At the DFT (PBEsol) level, a (101) surface slab of Ca5Ag4Zn (t_film ≈ 7 Å, surface ∥ parent {510}_cubic, outermost Ag → Li) shows a D(E) averaged from about 0.2 eV below to about 0.2 eV above EF of 0.804 states/eV per atom.

According to sX-LDA, Be2Zn3Se5(11-20) (R3m, #160) (5.8-Å-thick slab) (remark: doubtful: it includes the strain energy of another functional's geometry) has a surface energy of 0.52 J m⁻².